Within DFT-PBEsol, Ba₃HfZr₂O₉ [No. 164] (sheared by +3.38% between the [0001] and [112̄0] axes) is found to have an energy difference ΔE with respect to the unstrained lattice of 5.788 meV per atom and a shear stress component of 3.777 GPa.
GaAl₅N₆ [No. 156] (-3% strain along [0001], no Poisson relaxation) was studied in DFT-r2SCAN, where its energy difference ΔE with respect to the unstrained lattice equals 14.62 meV per atom and its longitudinal stress in uniaxial tension (+) or compression (−) equals -14.58 GPa.
Zr₂CO [No. 166] (+1% strain along [0001], no Poisson relaxation) was studied in SevenNet-0 (machine-learned potential), where its energy difference ΔE with respect to the unstrained lattice equals 1.064 meV per atom and its longitudinal stress in uniaxial tension (+) or compression (−) equals 2.699 GPa.
YP₅ [No. 11] (-0.8% [010] uniaxial strain) was studied in DFT-r2SCAN, where its energy difference ΔE with respect to the unstrained lattice equals 0.651 meV per atom and its longitudinal stress in uniaxial tension (+) or compression (−) equals -1.274 GPa.
Within DFT-r2SCAN, AlB₂N₂P [No. 119] (+3% strain along [001], no Poisson relaxation) is found to have an energy difference ΔE with respect to the unstrained lattice of 10.35 meV per atom and a longitudinal stress in uniaxial tension (+) or compression (−) of 12.12 GPa.
AlB₂N₃ [No. 8] (ε_biax = +2% in the (001) plane) was studied in r2SCAN+rVV10, where its energy difference ΔE with respect to the unstrained lattice equals 11.03 meV per atom and its average in-plane stress (σxx + σyy)/2 (tensile > 0) equals 10.32 GPa.
CaZn₂P₂ [No. 164] (ε_biax = -1.5% in the (0001) plane) was studied in PET-OMat-S (machine-learned potential), where its energy difference ΔE with respect to the unstrained lattice equals 4.425 meV per atom and its average in-plane stress (σxx + σyy)/2 (tensile > 0) equals -2.505 GPa.
Within MACE-MPA-0 (machine-learned potential), chalcopyrite CdSnP₂ [No. 122] (sheared by +2.25% between the [001] and [100] axes) is found to have an energy difference ΔE with respect to the unstrained lattice of 1.138 meV per atom and a shear stress component of 0.619 GPa.
Within GFN1-xTB (tight binding), Ga2AlP2As [Imm2] (+2% biaxial strain in the (010) plane) is found to have an energy difference ΔE with respect to the unstrained lattice of 7.253 meV per atom and an average in-plane stress (σxx + σyy)/2 (tensile > 0) of 2.554 GPa.
CsRbNa2Ti2O6 [Amm2] (+2.4% uniaxial strain along [100]) was studied in r2SCAN+D3(BJ), where its energy difference ΔE with respect to the unstrained lattice equals 5.625 meV per atom and its longitudinal stress in uniaxial tension (+) or compression (−) equals 4.967 GPa.
Within AM05, VIr₂Zn [No. 123] (ε_biax = +2% in the (001) plane) (remark: doubtful) is found to have an energy difference ΔE with respect to the unstrained lattice of 8.449 meV per atom.
Ga₅AlP₄As₂ [No. 156] (-1% [112̄0] uniaxial strain) was studied in WC, where its energy difference ΔE with respect to the unstrained lattice equals 0.814 meV per atom and its longitudinal stress in uniaxial tension (+) or compression (−) equals -1.167 GPa.
Sb₂SnSe₅ [No. 1] (ε_biax = -2.4% in the (001) plane) was studied in rVV10, where its energy difference ΔE with respect to the unstrained lattice equals 2.538 meV per atom and its average in-plane stress (σxx + σyy)/2 (tensile > 0) equals -0.525 GPa.
Within vdW-DF-cx, spinel CdIn2O4 [Fd-3m] (-1% biaxial strain in the (110) plane) is found to have an energy difference ΔE with respect to the unstrained lattice of 1.746 meV per atom and an average in-plane stress (σxx + σyy)/2 (tensile > 0) of -1.960 GPa.
Cs3TeO4F [P-43m] (+3% biaxial strain in the (111) plane) was studied in r2SCAN+D4, where its energy difference ΔE with respect to the unstrained lattice equals 5.771 meV per atom and its average in-plane stress (σxx + σyy)/2 (tensile > 0) equals 1.118 GPa.
Within optB86b-vdW, Y2ScInN4 [P4/mmm] (+1.5% biaxial strain in the (001) plane) is found to have an energy difference ΔE with respect to the unstrained lattice of 6.231 meV per atom and an average in-plane stress (σxx + σyy)/2 (tensile > 0) of 4.969 GPa.
Within DFT-PBEsol, rutile GeO2 [P42/mnm] (+2.25% shear strain between [001] and [110]) is found to have an energy difference ΔE with respect to the unstrained lattice of 2.067 meV per atom and a shear stress component of 3.276 GPa.
Within DFT-r2SCAN, PbNb₂O₆ [No. 12] (+3% biaxial strain parallel to (001), zero out-of-plane strain) is found to have an energy difference ΔE with respect to the unstrained lattice of 20.89 meV per atom and an average in-plane stress (σxx + σyy)/2 (tensile > 0) of 7.082 GPa.
tetragonal YNbO₄ [No. 88] (+0.75% [001] uniaxial strain) was studied in DFT-r2SCAN, where its energy difference ΔE with respect to the unstrained lattice equals 0.408 meV per atom and its longitudinal stress in uniaxial tension (+) or compression (−) equals 1.409 GPa.
MgPb₂SnS₄ [No. 10] (-1.2% [100] uniaxial strain) was studied in PET-OMat-S (machine-learned potential), where its energy difference ΔE with respect to the unstrained lattice equals 0.683 meV per atom and its longitudinal stress in uniaxial tension (+) or compression (−) equals -0.722 GPa.
Within MACE-MPA-0 (machine-learned potential), Na₃TeF [No. 221] (ε_biax = -2.4% in the (001) plane) is found to have an energy difference ΔE with respect to the unstrained lattice of 6.221 meV per atom and an average in-plane stress (σxx + σyy)/2 (tensile > 0) of -1.962 GPa.
InGaN2 [R3m] (-1% biaxial strain in the (0001) plane) was studied in DFT-PBEsol, where its energy difference ΔE with respect to the unstrained lattice equals 3.028 meV per atom and its average in-plane stress (σxx + σyy)/2 (tensile > 0) equals -3.237 GPa.
CsAuF₆ [No. 148] (ε_biax = -1% in the (101̄0) plane) was studied in vdW-DF-C09, where its energy difference ΔE with respect to the unstrained lattice equals 0.669 meV per atom and its average in-plane stress (σxx + σyy)/2 (tensile > 0) equals -0.682 GPa.
Within MACE-MPA-0+D3(BJ) (machine-learned potential), Sc₂SiGeSe₆ [No. 146] (ε_biax = -3% in the (0001) plane) is found to have an energy difference ΔE with respect to the unstrained lattice of 16.14 meV per atom and an average in-plane stress (σxx + σyy)/2 (tensile > 0) of -3.853 GPa.